Simulation summary

Task: estimate the r2SCAN result for tetragonal Cu3PSe4 (I-42m, no. 121) (remark: without LO-TO splitting).
Answer: highest-frequency Γ mode without LO–TO splitting 355 cm^-1

Task: estimate the PET-MAD-S 1.6 (machine-learned potential) result for cubic SnPo (F-43m, no. 216) (remark: without LO-TO splitting).
Answer: highest-frequency Γ mode without LO–TO splitting 104 cm^-1

Task: estimate the MACE-MPA-0 (machine-learned potential) result for monoclinic PtCo2Cu2Al5 (C2/m, no. 12) (remark: without LO-TO splitting).
Answer: highest-frequency Γ mode without LO–TO splitting 350 cm^-1

Task: estimate the PET-OMAD-S (machine-learned potential) result for Mg2Zn4S5Te (P3) (remark: without LO-TO splitting).
Answer: highest-frequency Γ mode without LO–TO splitting 350 cm^-1

Q: What does PBEsol+D3 give for matlockite-type BaFCl (P4/nmm, no. 129) (cell parameters taken from BaFBr) (remark: without LO-TO splitting)?
A: The highest-frequency Γ mode without LO–TO splitting is 266 cm^-1.

Q: What does HSE06 give for trigonal W2TiSiC4 (P3m1, no. 156) (remark: without LO-TO splitting)?
A: The highest-frequency Γ mode without LO–TO splitting is 762 cm^-1.

Q: What does PBEsol give for tetragonal Pb4CdSe5 (I4/mmm, no. 139) (remark: without LO-TO splitting)?
A: The highest-frequency Γ mode without LO–TO splitting is 169 cm^-1.

Task: estimate the PBEsol result for tetragonal Au2CuPbS4 (I-42m, no. 121) (remark: without LO-TO splitting).
Answer: highest-frequency Γ mode without LO–TO splitting 304 cm^-1